{"formula": "rhombohedral PZT 50/50", "sg": "R3m", "case": "Gd_{Pb}, substitutional site 3a, coordination number 9 with O ligands, mean bond length at the site 2.77 Å", "xc": "DD-RSH-CAM", "remark": "this charge state isn't settled", "distance from the Gd atom to its nearest neighbour, O (charge +1) [Å]": 2.37, "displacement of the Gd atom from the lattice site (charge +1) [Å]": 0.02, "distance from the Gd atom to its nearest neighbour, O (charge 0) [Å]": 2.31, "displacement of the Gd atom from the lattice site (charge 0) [Å]": 0.07}
{"formula": "orthorhombic ordered Mg0.5Zn0.5O", "sg": "Pmc21", "case": "Gd_{Mg}, alloy with ordered site occupancies", "xc": "DD-RSH-CAM", "distance from the Gd atom to its nearest neighbour, O (charge +1) [Å]": 2.15, "displacement of the Gd atom from the lattice site (charge +1) [Å]": 0.08}